According to DFT-HSE06, Mn on the Ni site (next to 1 Ge, 3 Ni, 6 Ru and 4 Si) in Ru$_{2}$Ni$_{5}$Ge$_{2}$Si$_{2}$ in P3m1 (substitution level 1/15) (remark: doubtful) has a substitutional energy of 0.05 eV.

According to BEEF-vdW, Ir on the Ni site in ZrNi$_{2}$Si$_{2}$ in I4/mmm (substitution level 1/10) (remark: doubtful: it includes the strain energy of another functional's geometry) has a substitutional energy of -0.09 eV.

At the optB88-vdW level, As on the Ge site (9-fold site) in LaNi$_{6}$Ge$_{4}$ in P-6m2 (substitution level 1/12) (remark: doubtful: it includes the strain energy of another functional's geometry) shows a substitutional energy of 0.02 eV.

According to rev-vdW-DF2, Au on the Pd site (12-fold site) in Pd$_{7}$CuP$_{2}$ in Fmmm (substitution level 1/21) (remark: doubtful: it includes the strain energy of another functional's geometry) has a substitutional energy of 0.00 eV.

According to DFT-r2SCAN, Mo substituting for Cd in chalcopyrite CdSnP2 in I-42d (1 in 8) has a substitutional energy of 1.54 eV.

According to r2SCAN+SOC, K on the Ba site in Ba$_{2}$HfTaO$_{6}$ in Fm-3m (substitution level 1/8) has a substitutional energy of 0.56 eV.

According to DFT-HSE06, Au on the Bi site in trirutile-type MgBi$_{2}$O$_{6}$ (substitution level 1/8) has a substitutional energy of 4.28 eV.

At the r2SCAN+rVV10 level, Si on a lattice site (14-fold site) in Cr (elemental chromium) in Pm-3n (substitution level 1/32) shows a substitutional energy of -0.73 eV.

According to PET-MAD-S 1.6 (machine-learned potential), Pb substituting for Rh in CsCl-type RhIn in Pm-3m (1 in 16) has a substitutional energy of 3.04 eV.

At the r2SCAN+D3(BJ) level, O on the Cl site (site 2 of 3) in MoSCl$_{3}$ in P-1 (substitution level 1/24) shows a substitutional energy of -0.45 eV.

At the PET-OMAD-S (machine-learned potential) level, Ga on the Pb site (site 4 of 4) in ordered Pb$_{2}$SnS$_{1.5}$Se$_{1.5}$ in P1 (substitution level 1/8) shows a substitutional energy of 0.64 eV.

According to rVV10, Cd substituting for Sb in Sb2STe2 in R-3m (1 in 14) has a substitutional energy of 0.07 eV.